Computed values

* ordered Mg0.2Zn0.8S [P3m1, no. 156]: a switching path (energies and Berry phases in r2SCAN) theoretical polarization switching field 48.0 MV/cm